[r2SCAN + SOC] tetragonal Fe2Ge2La3N3 (space group I4/mmm): magnetocrystalline anisotropy energy per unit volume = -0.013 MJ/m³, MAE = -0.0067 meV per magnetic atom
[r2SCAN + SOC] Mn (space group R3c): magnetocrystalline anisotropy energy per unit volume = 0.085 MJ/m³, MAE = 0.0076 meV per magnetic atom
[r2SCAN + SOC] tetragonal Co4Y5Zr4 (space group I4/m): magnetocrystalline anisotropy energy per unit volume = 0.020 MJ/m³, MAE = 0.0092 meV per magnetic atom
[r2SCAN + SOC] orthorhombic Cr3Fe9Y (space group Imm2): magnetocrystalline anisotropy energy per unit volume = 0.22 MJ/m³, MAE = 0.020 meV per magnetic atom, anisotropy field = 0.45 T, hardness parameter κ = 0.43, upper bound on (BH)_max = 283 kJ/m³
[r2SCAN + SOC] hexagonal GaMnRh (space group P63/mmc): magnetocrystalline anisotropy energy per unit volume = 1.00 MJ/m³, MAE = 0.27 meV per magnetic atom, anisotropy field = 2.4 T, hardness parameter κ = 1.06, upper bound on (BH)_max = 223 kJ/m³
[r2SCAN + SOC] monoclinic IrNi4Ti (space group C2/m): magnetocrystalline anisotropy energy per unit volume = 0.32 MJ/m³, MAE = 0.047 meV per magnetic atom
[r2SCAN + SOC] MgRhPd6 (space group P4/mmm): magnetocrystalline anisotropy energy per unit volume = 0.95 MJ/m³, MAE = 0.71 meV per magnetic atom, anisotropy field = 8.7 T, hardness parameter κ = 4.00, upper bound on (BH)_max = 15 kJ/m³
[r2SCAN + SOC] monoclinic CoInS3Ta (space group P21/m): magnetocrystalline anisotropy energy per unit volume = 0.36 MJ/m³, MAE = 0.28 meV per magnetic atom